Computed values

According to vdW-DF-cx, Fe2AuGa in P4/mmm (on the lattice of Re2AuGa) has a density of states within about 0.2 eV of the Fermi energy of 1.111 states/eV per atom, a mean Fermi velocity ⟨vF⟩ of 2.514 10⁵ m/s, a degree of spin polarisation around EF of -66.67 % and a highest spin magnetic moment among all atomic sites of 2.492 μ_B. According to PET-OMat-S (machine-learned potential), MnFe2PtNi12 in R-3m has a lowest ω_opt(Γ) (< 0 if imaginary) of 86.62 cm-1.